When an In atom (bonded to 6 O; 3.62 Å from the defect) at interstitial H (charge -1; as a hydroxyl; nearest metals Zn at 2.4 Å, In at 2.5 Å, In at 2.5 Å, Ga at 2.7 Å and Ga at 2.7 Å) in a-In–Ga–Zn–O with cation ratio In:Ga:Zn = 2:3:1 is calculated with LAK on r²SCAN geometries (remark: such values missed their lab check, which had only other elements; a learned potential made the glass; metals trap two of the electrons, and in HSE06 such forms are almost never as stable as charge +1; the sign means little, as η is near 1), the quadrupole coupling C_Q of ¹¹⁵In is 104 MHz.
When a shorted capacitor of wurtzite Al0.67Sc0.33N (0001) between Mo(110) electrodes (8 cation planes thick, ordered alloy with zigzag chains of the rarer cation, bcc Mo strained to fit the film, single domain, with Y in place of all the outermost cations at its top interface, polarized away from the top interface) is calculated with LDA on r²SCAN+rVV10 geometries (remark: the same calculation in HSE06 missed its lab check; carriers spilled into the film in r2SCAN+rVV10, so barriers and fields reflect a pinned band edge, not the interface), the electron barrier (interface that the polarization points away from) is -0.48 eV, the electron barrier (interface that the polarization points toward) is 1.26 eV, the hole barrier (interface that the polarization points away from) is 3.34 eV and the hole barrier (interface that the polarization points toward) is 1.60 eV.
We ran optB86b-vdW on a bilayer of BiTeI (I-Bi-Te from the bottom) on BiTeI (Te-Bi-I from the bottom) sliding from AbC AcB to AbC BaC stacking (sites lettered from the bottom, anions in capitals) (remark: not checked against measurements; sensitive to the choice of valence shells) and found that its interlayer binding energy is 16.37 meV/Å², its sliding barrier is 17.92 meV per unit cell, its sliding barrier per area is 1.098 meV/Å² and its peak interlayer shear stress is 222 MPa.
When a C atom (bonded to 3 H and O; one of 4 alike) of intact adsorbed Ge(OMe)4 on bare Cu(111) (coverage 1.14 per nm²) is calculated with r²SCAN on r²SCAN+rVV10 geometries (remark: at best metastable, as a reacted form is lower), the Bader charge of C (ground state) is 0.60 e and the range of the initial-state C 1s shifts over the like atoms (highest less lowest) is 0.25 eV.
When an O atom (bonded to 3 Ga; 2.82 Å from the defect) at an O vacancy (charge 0; the missing O was bonded to 3 Ga; nearest metals Ga at 1.4 Å, Ga at 1.7 Å, Ga at 2.8 Å, Ga at 3.1 Å and Ga at 3.3 Å) in a-In-Ga-O (cation ratio In:Ga = 1:5) is calculated with LAK on r²SCAN geometries (remark: such values missed their lab check; a learned potential made the glass; includes a lasting rearrangement of the glass), the quadrupole coupling C_Q of ¹⁷O is 4.54 MHz.
We ran hybrid DFT (HSE06) on a near-interface Si dangling bond (back-bonds to 2 Si, 1 O) with its Si replaced by As, Al2O3 on Si(001) (0.6 Å from the bottom Al2O3/Si(001) interface (interface 2), on the Si side) (remark: one site in one model) and found that its net spin moment (charge state -2) is 0.00 μB, its length of the As atom's shortest bond, to Si (charge state -2) is 2.330 Å and its intrinsic atomic orbital (IAO) charge of the As atom (charge state -2) is -0.42 e.
We ran DFT (r2SCAN) on CoSi (space group P213) (B20 structure, in shear on (001) along [110], other stresses relaxed) and found that its shear modulus (at small strain) is 136 GPa.
When Ti on the Co site at the CSL interface between Si-terminated CoSi2(111) and Si-terminated 3C-SiC(111) (solute in place of Co, 0.8 Å away from the interface plane, areal density one solute per 1.10 nm², 9:13 cell matching, rotation angle 13.9°, SiC in-plane strains of 1.5% and 1.5%) is calculated with DFT (r2SCAN) (remark: not checked against measurements; an idealized interface, with no sites tried inside the SiC; may depend strongly on the coverage; the solute relaxes over 1 Å off that site), the segregation energy from its most stable form, off the lattice sites beside an empty Co site, in bulk CoSi2 (negative if bound) is -0.55 eV.
We ran hybrid DFT (HSE06) on tetragonal (P42/nmc) HfO2 with Sr on 3.12% of the cation sites and Nb on 6.25% of the cation sites (stress-free, one quasi-random Hf29Nb2SrO64 cell) (remark: not checked against measurements; the tetragonal cell is distorted, and is tetragonal only on average) and found that its shortest edge of the pseudocubic cell is 5.089 Å, its middle edge of the pseudocubic cell is 5.096 Å and its longest edge of the pseudocubic cell is 5.167 Å.
When an ordered monolayer of the sulfonic acid C12H26O3S (R-SO3H → RSO3* + H*, R = dodecyl, H* on a surface anion) on adsorbate-free AlN(10-10) (surface density 4.32 molecules per nm², 2 in each cell) is calculated with BEEF-vdW on rev-vdW-DF2 geometries (remark: not checked against measurements), the reaction energy per molecule (from the uncoated surface and the gas, negative if favourable) is -4.84 eV.
We ran DFT (r2SCAN) on Hf at the fcc Rh Σ5 (210)[001] symmetric tilt GB (solute concentration at the boundary of 1 atom/0.81 nm²) (remark: not checked against measurements; the host has moments that may be an artifact) and found that its free-surface segregation energy from a substitutional site in bulk Rh (negative if bound) (solute at its most stable site on either fracture surface) is -0.33 eV.
We ran PW6B95-D3(BJ)//ωB97X-D3(BJ) on the gas-phase protolysis Cu(dmap)2 + N2H4 → Cu(NH2NH)(dmap) + Hdmap (Hdmap: 1-dimethylamino-2-propanol, dmap: 1-dimethylamino-2-propoxide) (remark: the same calculation in ωB97M-V missed its lab check on transition metals' reaction enthalpies) and found that its reaction enthalpy at 298 K is 92.1 kJ/mol.
When a C atom (in C5H16NSi2; bonded to 3 H and Si; one of 5 alike) of reacted SiMe3(NHSiMe3) (split into C5H16NSi2 (on Co) and CH3 (on Co)) on bare Co(0001) surface (adsorption density 0.68 nm⁻²) is calculated with r²SCAN ΔSCF on r²SCAN+rVV10 geometries (remark: not checked against measurements; other products may be lower), the core-level C 1s binding-energy shift (relative to C bonded to 3 H and Si in gaseous SiMe3(NHSiMe3), after adding the adsorbate-free surface's work function) is -0.93 eV, the initial-state part of the C 1s shift (relative to C bonded to 3 H and Si in gaseous SiMe3(NHSiMe3), after adding the adsorbate-free surface's work function) is 1.21 eV and the final-state (screening) part of the C 1s shift (relative to C bonded to 3 H and Si in gaseous SiMe3(NHSiMe3), after adding the adsorbate-free surface's work function) is -2.14 eV.
When a dangling bond on a Ga atom bonded to three N, with S added, near the interface of Si3N4 on the polar orientations of GaN (0.6 Å inside GaN from interface 1, Si3N4/GaN on the (0001) Ga face) is calculated with TASK (remark: one site in one model; one charge is only metastable; the glass itself may hold the carrier; a lower structure may be missing; the passivant also bonds to other atoms; its rebonding leaves an atom further out short of a bond; the same calculation in HSE06 missed its lab check), the transition level above valence band of GaN (+3/+2) is -0.48 eV.
When a bilayer of GaSe-type GaInS2 (S-In-Ga-S from the bottom) on GaSe midway between AbbA BccB and AbbA CaaC stacking (stacking sequence read from the bottom up, capital letters denote anions, lattice-matched by strain) is calculated with HSE06-D3(BJ) on r²SCAN+rVV10 geometries (remark: not checked against measurements; sensitive to the layer spacing, which this method didn't relax), the energy relative to AbbA BccB stacking is 19.48 meV per unit cell.
When hydrogen interstitial near the heterointerface of an amorphous La2O3 film on amorphous SiO2 (host a-La2O3, depth from interface 2: 1.8 Å, bonded neighbors: 1 O at q = +1, 3 La at q = -1) is calculated with hybrid DFT (HSE06) (remark: one site in one model; the H stays a proton, with its electrons on the stack's own atoms), the net spin moment (charge state 0) is 1 μB, the length of the H atom's shortest bond, to O (charge state 0) is 0.988 Å, the intrinsic atomic orbital (IAO) charge of the H atom (charge state 0) is 0.34 e and the largest Hirshfeld spin of one atom, on La (charge state 0) is 0.30 μB.
We ran DFT (r2SCAN) on an O atom (of a hydroxyl; neighbours Ga at 1.88 Å (which has 4 O), In at 2.23 Å (6 O); H at 0.992 Å; 0.99 Å from the defect) at interstitial H (charge +1; as a hydroxyl; nearest metals Ga at 2.5 Å, Ga at 2.5 Å, In at 2.8 Å, In at 2.8 Å and Ga at 3.2 Å) in InGaZnO4 in the amorphous phase (remark: not checked against measurements; a learned potential made the glass; includes a lasting rearrangement of the glass; without the cell's charged background, about 0.2 eV higher per unit of positive charge; with the core hole its sign may differ) and found that its initial-state O 1s binding-energy shift (relative to its element's mean in the defect-free film) is 0.02 eV and its initial-state O 1s binding-energy shift (relative to the same atom without the defect) is 0.59 eV.
We ran DFT (r2SCAN) on diffusion of interstitial Cr in cubic NiSi2 (space group Fm-3m, No. 225) and found that its Bader charge of Cr (in the lowest state) is 0.42 e, its magnetic moment of Cr (in the lowest state) is 0 μB, its relaxation volume (in the lowest state) is 5.4 Å³, its shortest Cr-Si distance (in the lowest state) is 2.42 Å and its shortest Cr-Ni distance (in the lowest state) is 2.72 Å.
When an Au_Si-Cr_i pair in Si (charge 0, spin 3/2, about C3v symmetry, nucleus: Cr with 9 Si at 2.51 to 2.75 Å and 1 Au at 2.61 Å, part of the defect and with the most spin) is calculated with PBEsol on HSE06 geometries (remark: may be spin-contaminated; sensitive to the k-mesh), the net spin on the atom (in its Voronoi cell) is 2.652 electrons.
When the pre-reaction complex of the gas-phase protolysis SiH2IOH + H2O → SiH2(OH)2 + HI (singlet spin state) is calculated with PW6B95-D3(BJ)//ωB97X-D3(BJ) (remark: not checked against measurements), the enthalpy at 298 K relative to the separated reactants is -27.6 kJ/mol.
When a wurtzite ZnO (0001) slab model (space group P63mc, 10 cation layers, no substrate) (2×2 lateral cell, O²⁻-rich positive face and O²⁻-deficient negative face, 1 ions each per 36 Å² cell) is calculated with r²SCAN+rVV10 (remark: not checked against measurements; the relaxation didn't fully converge), the change from the bulk in the spacing between cation layers 1 and 2 (counted from the polarization's positive face) is 0.1 %, the change from the bulk in the spacing between cation layers 2 and 3 (counted from the polarization's positive face) is -0.1 %, the change from the bulk in the spacing between cation layers 3 and 4 (counted from the polarization's positive face) is 0.2 %, the change from the bulk in the spacing between cation layers 4 and 5 (counted from the polarization's positive face) is 0.2 %, the change from the bulk in the spacing between cation layers 5 and 6 (counted from the polarization's positive face) is 0.2 % and the change from the bulk in the spacing between cation layers 6 and 7 (counted from the polarization's positive face) is 0.2 %.
When an O atom (bonded to 3 In and 1 Zn; 2.66 Å from the defect) at an O vacancy with one H 3.2 Å away (charge -1; as H on metal; the missing O was bonded to 1 In, 1 Ga and 1 Zn; the metals nearest to the vacant site are In at 1.7 Å, In at 2.0 Å, In at 2.3 Å, Zn at 2.3 Å and Zn at 3.7 Å) in a-In–Ga–Zn–O with cation ratio In:Ga:Zn = 5:1:6 is calculated with HSE06 on r²SCAN geometries (remark: such values missed their lab check; a learned potential made the glass; the structure isn't a minimum in HSE06; metals trap two of the electrons, and in HSE06 such forms are almost never as stable as charge +1), the quadrupole coupling C_Q of ¹⁷O is 2.81 MHz.
We ran HSE06 on r²SCAN geometries on an O atom (bonded to 1 Ga and 2 Zn; 1.95 Å from the defect) at interstitial H (charge +1; as a hydroxyl; nearest metals Zn at 2.4 Å, Zn at 2.5 Å, Ga at 2.6 Å, Zn at 2.7 Å and Ga at 3.0 Å) in a-Ga-Zn-O (cation ratio Ga:Zn = 2:1) (remark: such values missed their lab check; a learned potential made the glass; includes a lasting rearrangement of the glass) and found that its quadrupole coupling C_Q of ¹⁷O is 4.04 MHz.
When a C atom (bonded to H and 2 C, and to Ni of the surface) of intact adsorbed CoCp2 on pristine (010) facet of Pnma NiSi (smallest lattice constant b) (adsorption density 0.89 nm⁻²) is calculated with PBEsol ΔSCF on r²SCAN+rVV10 geometries (remark: not checked against measurements; the thin slab distorts; the surface is metastable, as it has a lower form; partly dissociated, with a bond stretched by over 18%; a bond of the surface opens), the core-level C 1s binding-energy shift (relative to C bonded to 4 H in gaseous CH4, after adding the adsorbate-free surface's work function) is -1.86 eV.